Simulation summary

Task: estimate the LAK on r²SCAN geometries result for an O atom (bonded to 2 In, 1 Ga and 1 Zn; 3.92 Å from the defect) at interstitial H (charge +1; as a hydroxyl; nearest metals Ga at 2.5 Å, Ga at 2.5 Å, Zn at 2.6 Å, In at 2.9 Å and In at 3.2 Å) in low-density a-InGaZnO4 model with ρ = 4.75 g·cm⁻³ (remark: such values missed their lab check; a learned potential made the glass; the structure isn't a minimum in HSE06).
Answer: ¹⁷O C_Q -2.32 MHz